GeCO2Cl in C2/m, no. 12, on the lattice of PbCO2Cl
functional: PBEsol
softest optical mode frequency at q = 0 (negative if unstable): 51.06 cm^-1
average high-frequency dielectric constant: 3.886
static refractive index n(0) averaged over directions: 1.971

InGa3PBi3 in Pmm2, no. 25
functional: PBEsol
Debye temperature from elastic wave velocities: 177.6 K

Al3InP2Sb2 in Cm, no. 8, on the lattice of GaAl3P2Sb2
functional: PBEsol
remark: without LO-TO splitting
highest optical phonon frequency at Γ: 456 cm^-1

SrLiAs in P4/nmm, no. 129
functional: LDA
softest optical mode frequency at q = 0 (negative if unstable): 93.46 cm^-1